At the HSE06 ΔSCF on r²SCAN+rVV10 geometries level, a Cl atom (in Cl3Ti; bonded to Ti, and to 2 Hf of the surface) of the adsorbed product of the step TiCl3* → TiCl2* + Cl* (earlier: TiCl4 dissociates at its bond to Cl) on clean monoclinic HfO₂(1̄11) slab (adsorption density 0.76 nm⁻²) (remark: its lab check passed, but had no case like this; the product may have lower forms) shows an E_B(Cl 2p3/2) (adsorbate-free surface E_vac = 0, calibrated to one experimental line) of 203.80 eV.